Computed values

- InSbTe2 (P21/m, monoclinic), two-dimensional crystal, 2 layers: rVV10 calculated E_gap 0.00 eV
- InAuSb (F-43m, cubic): WC (remark: without LO-TO splitting) maximum zone-center phonon frequency (no LO-TO splitting) 109 cm-1
- delafossite AlCuO2 (R-3m, rhombohedral): HSE06 calculated max. energy gap near E_F 3.485 eV, calculated energy of the lowest unoccupied state relative to the highest occupied state 3.485 eV
- FeReP, (010)-oriented film, about 8 Å thick, with Ru for the outermost Fe: PBEsol electronic DOS in a window of about ±0.2 eV centered on the Fermi energy 0.927 states/eV per atom